Calculated properties

When the Na_Ca defect in InZnCaBa [F-43m, #216] (1 in 8) is calculated with PET-OMat-S (machine-learned potential), the ΔE_sub is 0.69 eV. We ran CHGNet 0.3.0 (machine-learned potential) on CuCo3Pd4O8 [R-3m, #166] and found that its bulk elastic modulus is 160 GPa. We ran r²SCAN on the C_i (q = 0) defect in In4TaTi5 [P4/mmm, #123] (40-atom cell) and found that its max. displacement of host atoms is 0.233 angstrom. When Zn2Au5Pt [R-3m, #166] (far pair) is calculated with TM, the density of states within about 0.4 eV of the Fermi energy is 0.350 states/eV per atom. When ordered BaSn0.5Ge0.5 [Amm2, #38] is calculated with r²SCAN+rVV10 (remark: doubtful: it includes the strain energy of another functional's geometry), the ΔH_f is -0.79 eV per atom. When the N_O defect (site 1 of 2) in Nb4O5 [P42/nmc, #137] (5% N) is calculated with r²SCAN-L, the density of states within about 0.4 eV of the Fermi energy is 0.350 states/eV per atom. We ran vdW-DF3-opt2 on F substituting for B in W2B [I4/mcm] (1 in 8) (remark: doubtful: it includes the strain energy of another functional's geometry) and found that its ΔE_sub is 3.14 eV. We ran DFT-LDA on the (001) surface of CsZnBr3 [C2/m] (5.8 Å film) and found that its ionization potential (IP) is 6.12 eV.